Within r2SCAN+U+rVV10, FrRaCrF5 (Pmmm) is found to have a total magnetic moment per atom of 0.00 μ_B/atom. Within HSE06, pyrochlore Y2Mo2O7 is found to have a total magnetic moment per atom of 0.36 μ_B/atom. Within r2SCAN, Eu2MoO4S2 (I-42m) is found to have a total magnetic moment per atom of 0.00 μ_B/atom. WMnP (Pnma) was studied in r2SCAN, where its total magnetic moment per atom equals 0.00 μ_B/atom. Within r2SCAN+rVV10, TaTe4I (P-1) is found to have a total magnetic moment per atom of 0.00 μ_B/atom. Within r2SCAN, Rb3Hg4F12 (Im-3m) is found to have a total magnetic moment per atom of 0.00 μ_B/atom. EuWO4Cl (P-1) was studied in r2SCAN (remark: the magnetic order is undecided), where its total magnetic moment per atom equals 0.86 μ_B/atom. Within r2SCAN, NaBa2FeS4 (P-1) is found to have a total magnetic moment per atom of 0.00 μ_B/atom.